First-principles data

Within r²SCAN+rVV10, Ba₅P₂O₂ in Fmmm, no. 69 is found to have a c-axis electron effective mass of 0.36 m0, an a-axis electron effective mass of 0.47 m0 and an electron effective mass me* along the b direction of 0.53 m0.
NaLiPtF₆ in P3̄1c, no. 163 was studied in r2SCAN, where its electron eff. mass (ab plane) equals 23 m0 and its c-axis electron effective mass equals 5.6 m0.